Computed values

orthorhombic AuPdCa2 [Amm2] by LDA (remark: doubtful: it includes the strain energy of another functional's geometry) -> E_form -0.7 eV/atom